Formula	Space group	System	Functional	Remark	Result
CNH/Ru(101̄5) adsorption system	-	-	rev-vdW-DF2	-	d(C_ads–Ru_surf), shortest 2.04 Å; d(N_ads–Ru_surf), shortest 2.16 Å; d_C–N of the adsorbed species 1.39 Å; d_N–H of the adsorbed species 1.03 Å
amorphous indium zinc oxide with an atomic In:Zn ratio of 1:3	-	In atom (bonded to 5 O; to 6 O without the defect; 2.67 Å from the defect) at interstitial H (charge -1; as H on metal; nearest metals Zn at 1.7 Å, Zn at 1.8 Å, In at 2.7 Å, Zn at 2.7 Å and Zn at 2.9 Å)	LAK on r2SCAN geometries	such values missed their lab check, which had only other elements; a learned potential made the glass; usually not the lowest form at this charge	quadrupole coupling constant C_Q of ¹¹⁵In -265 MHz
O vacancy near the amorphous Al₂O₃/amorphous InGaZn₄O₇ interface	-	3.8 Å from interface 2 in a-InGaZn₄O₇, coordinated by 1 Ga, 1 In and 1 Zn	r2SCAN	one site in one model; a metastable level in HSE06; the glass itself may hold the carrier; the same calculation in HSE06 missed its lab check	E(+1/0) − E_V, with E_V of amorphous InGaZn₄O₇ 0.62 eV
NaCl-type LaTe	-	geometry optimized at the r²SCAN level	PBEsol + Boltzmann transport with a constant mean free path	not checked against measurements; without dispersion, so weakly bound layers or chains may lie too far apart	orbital magnetoresistance with the field perpendicular to the current (three-axis average, field × mean free path = 100 T nm) 0.45 %; orbital magnetoresistance with the field perpendicular to the current (three-axis average, field × mean free path = 1000 T nm) 8.7 %; three-axis-averaged longitudinal orbital magnetoresistance at Bλ = 100 T·nm 0.28 %; three-axis-averaged longitudinal orbital magnetoresistance at Bλ = 1000 T·nm 2.0 %
the reaction Al(acac)I* → AlI* + acac* on Al/Ni-terminated NiAl(110)	-	acac: acetylacetonate	rev-vdW-DF2	this method missed its lab check	E_TS − E_IS, with the adsorbed reactant as initial state 1.07 eV
NiTiGe	Pnma	relaxed using the r2SCAN functional, b the shortest axis and c the longest	HSE06	its Fermi surface is small, so slight doping could change this greatly	average carrier speed at the Fermi level 2.98 ×10⁵ m/s
rock-salt MgO with 1 Be for Mg in 16 formula units	-	(001) film at 0% biaxial strain, space group R3m, pseudocubic axes a ≤ b, single domain at 0 K and fixed strain	r2SCAN+rVV10 with PBEsol's Born charges and ε∞	this method missed its lab check; r2SCAN+rVV10 misses the rise in permittivity seen in real (Be,Mg)O films	average static dielectric constant 9.80; static out-of-plane permittivity 9.80; static ε_r (E ∥ a) 9.80; b-axis static dielectric constant 9.80; static k value in the c direction 9.80
gas-phase dissociative electron attachment e⁻ + NiMe2 → NiMe + CH3⁻	-	-	CCSD(T)//ωB97X-D3(BJ)	not checked against measurements; a ground state's spin is unsure	thermodynamic threshold (T = 0 K) 1.77 eV
Mo₂N	I4₁/amd	Ti solute, chemical potentials bounded by the elemental phases or spontaneous vacancy formation, competing compounds not considered	optB86b-vdW on r2SCAN geometries	not checked against measurements; the host's order may not be its lowest; the perfect host can distort, which makes this less sure; a lower, rearranged form of the interstitial may be missing; this route is in doubt	equilibrium activation energy for diffusion by the interstitial mechanism, relative to its most stable site (Mo-rich limit) 7.34 eV; equilibrium activation energy for diffusion by the interstitial mechanism, relative to its most stable site (N-rich limit) 7.59 eV
amorphous InGaZnO4 of low density (5.24 g/cm³)	-	O atom (bonded to 2 Ga and 1 Zn; 2.85 Å from the defect) at an O vacancy holding one H (charge -1; as H on metal; the missing O was bonded to 2 In and 2 Zn; nearest metals In at 1.5 Å, In at 2.1 Å, Zn at 2.5 Å, Zn at 2.6 Å and Ga at 3.9 Å)	r2SCAN	such values missed their lab check; a learned potential made the glass; metals trap two of the electrons, and in HSE06 such forms are almost never as stable as charge +1	C_Q(¹⁷O) 5.01 MHz; η (EFG) 0.46
Ge monovacancy in free-standing puckered GeSe monolayer	-	-	r2SCAN+rVV10 + SOC	one charge is never the lowest in HSE06 (negative U); such values missed their lab check	acceptor level (0/-) above E_v 0.74 eV; acceptor level (0/-) below E_c 0.83 eV; (0/-1) charge transition level relative to the vacuum level -4.23 eV
electron ionization of gaseous GeCl₂(OH) with neutral loss of GeCl₂ to leave OH⁺ and 2 free electrons	-	-	PBE0-D3(BJ)//ωB97X-D3(BJ)	not checked against measurements	thermodynamic threshold (T = 0 K) 15.15 eV